Compound & Space group & System & Method & Remark & Result \\
\hline
B₅PAsSb₃ & R3m, rhombohedral & under biaxial strain of +1.5% in the (10-10) plane & CHGNet 0.3.0 (machine-learned potential) & - & average volume per atom 16.1 Å³/atom \\
PbCdSe₂ & R-3m, rhombohedral & -1% [0001] uniaxial strain & PBEsol & - & average volume per atom 25.2 Å³/atom \\
InAl₂As₂Sb & P3m1, trigonal & - & PBEsol+D3(BJ) & - & average electron effective mass 0.06 mₑ \\
Nb₃Co₂Cu & P-3m1, trigonal & -1% [11-20] uniaxial strain & r2SCAN+rVV10 & - & computed VBM–CBM gap 0.00 eV \\
CdAlAsS & R3m, rhombohedral & using the CdGaAsS cell parameters & PBEsol & - & lowest Γ-point phonon frequency excluding acoustic modes (imaginary reported as negative) 54.81 cm-1 \\
MgZnSeS & P1, triclinic & under biaxial strain of -2.4% in the (001) plane & r2SCAN & - & maximum distance from S to its first-shell neighbors 2.472 Å; strain component in the direction normal to (001) 2.187 % \\
Tl2Se & P-3m1 & - & PBEsol & - & lowest Γ-point phonon frequency excluding acoustic modes (imaginary reported as negative) 54.41 cm-1 \\
AuGa7 & Fm-3m & - & HSE06 & - & bulk modulus K 61 GPa \\
HfTa₃In₈ & I4/mmm, tetragonal & - & PBEsol & - & bulk modulus K 102 GPa \\
NbRh₅ & Cmmm, orthorhombic & - & LDA & doubtful: it includes the strain energy of another functional's geometry & ΔE_f -0.32 eV/atom \\
RbAg₃Te₂ & P-3m1, trigonal & under biaxial strain of +0.8% in the (0001) plane & r2SCAN+D4 & - & lowest Γ-point phonon frequency excluding acoustic modes (imaginary reported as negative) 35.27 cm-1; average high-frequency dielectric constant 5.329; long-wavelength refractive index n_∞ averaged over polarisation directions 2.308; birefringence n_∥ − n_⊥ relative to the optic axis -0.127 \\
BaMgIn3 & I-4m2 & - & HSE06 & without LO-TO splitting & ω_max(Γ) 191 cm-1 \\
LaAgZnSb₂ & P3m1, trigonal & - & LDA & - & ΔE_f -0.50 eV/atom \\
carbonyl sulphide & R3m, rhombohedral & - & r2SCAN+D3(BJ) & - & lowest Γ-point phonon frequency excluding acoustic modes (imaginary reported as negative) 103.5 cm-1 \\
Zn2Be3Te5 & I-4m2 & - & PBEsol & without LO-TO splitting & ω_max(Γ) 501 cm-1 \\
Rh₂CuGe & Fm-3m, cubic & - & r2SCAN & - & bulk modulus K 227 GPa \\
LiLuTe2 & R-3m & - & r2SCAN & - & lattice parameter a 4.275 Å; unit-cell parameter c 21.14 Å; theoretical density 6.506 g/cm3; nearest-neighbor distance averaged over all atoms 3.029 Å \\
MgHgS2 & R3m & - & N12 & - & Debye characteristic temperature from elastic data 222.7 K \\
Au₃Zn₂Al & Cmmm, orthorhombic & - & PBEsol & - & ΔE_f -0.27 eV/atom \\
Mg₄S₂SeTe & Cm, monoclinic & - & PET-OMAD-S (machine-learned potential) & without LO-TO splitting & ω_max(Γ) 327 cm-1 \\
nickel disilicide & Fm-3m, cubic & +1% [110] uniaxial strain & GFN1-xTB (tight binding) & - & lowest Γ-point phonon frequency excluding acoustic modes (imaginary reported as negative) 170.2 cm-1 \\
Y₂SnAlC & P4/mmm, tetragonal & - & PET-OMat-S (machine-learned potential) & - & ΔE_f -0.52 eV/atom \\
Pb₃ZnSTe₃ & Amm2, orthorhombic & - & PBEsol & doubtful & static k value 43.0 \\
CdThBr₆ & C2/m, monoclinic & - & r2SCAN+rVV10 & doubtful: it includes the strain energy of another functional's geometry & ΔE_f -1.79 eV/atom \\